Computed values

When vanadium (V, which isn't a vacancy) on Si's site next to interstitial F in 4H-SiC in P63mc (4H polytype, charge -2, spin 1, on the hexagonal site of Si, about Cs symmetry, nucleus: C with 3 Si at 1.81 to 1.88 Å and 1 V at 2.08 Å, 2.08 Å from the atom with the most spin, mean of 3 alike) is calculated with HSE, the ¹³C Fermi contact term a is -12.1 MHz, the dipolar part of the ¹³C hyperfine interaction, (A∥ − A_iso)/2 is -0.15 MHz, the Voronoi atomic spin population ρ is -0.013 electrons, the s-projected spin magnetization within the atom's PAW sphere is -0.004 electrons and the atomic p spin population ρp (PAW sphere) is -0.023 electrons.

When platinum at a substitutional site (Pt(C)) in diamond (C) (charge -1, spin 3/2, about Td symmetry, nucleus: C with 4 C at 1.52 to 1.55 Å, 3.94 Å from the atom with the most spin, mean of 12 alike) is calculated with PBEsol on HSE06 geometries, the ¹³C Fermi contact term a is 14.3 MHz, the dipolar part of the ¹³C hyperfine interaction, (A∥ − A_iso)/2 is 1.16 MHz and the Voronoi atomic spin population ρ is 0.030 electrons.

We ran r2SCAN on HSE06 geometries on the complex formed by a lanthanum atom occupying a hafnium lattice site and a carbon atom occupying an oxygen lattice site (La(Hf)–C(O)) in m-HfO₂ (charge -2, spin 1/2, on the O site with 4 Hf at a mean 2.20 Å, about C1 symmetry, nucleus: C with 3 Hf at 2.15 to 2.20 Å and 1 La at 2.37 Å, part of the defect and with the most spin) (remark: in a test radical the isotropic part was over 25% off the all-electron value) and found that its ¹³C Fermi contact term a is 87.6 MHz and its dipolar part of the ¹³C hyperfine interaction, (A∥ − A_iso)/2 is 61.0 MHz.

When C on N's site next to Sc on Al's site in wurtzite AlN in P63mc (charge 0, spin 1/2, about C3v symmetry, nucleus: C with 3 Al at 1.94 to 1.95 Å and 1 Sc at 2.12 Å, part of the defect and with the most spin) is calculated with HSE, the ¹³C Fermi contact term a is 37.5 MHz, the dipolar part of the ¹³C hyperfine interaction, (A∥ − A_iso)/2 is 61.3 MHz, the Voronoi atomic spin population ρ is 0.680 electrons, the s-projected spin magnetization within the atom's PAW sphere is 0.017 electrons and the atomic p spin population ρp (PAW sphere) is 0.345 electrons.

When the complex formed by a lithium atom occupying a gallium lattice site and a carbon atom occupying an oxygen lattice site (Li(Ga)–C(O)) in β-Ga₂O₃ (charge +1, spin 1/2, on the Ga site with 6 O at a mean 2.00 Å and the O site with 4 Ga at a mean 2.01 Å, about Cs symmetry, nucleus: C with 2 O at 1.39 Å, 1 Ga at 2.01 Å and 1 Li at 2.11 Å, part of the defect and with the most spin) is calculated with r2SCAN on HSE06 geometries (remark: this charge is never the stable one; in a test radical the isotropic part was over 25% off the all-electron value), the ¹³C Fermi contact term a is 210 MHz and the dipolar part of the ¹³C hyperfine interaction, (A∥ − A_iso)/2 is 71.9 MHz.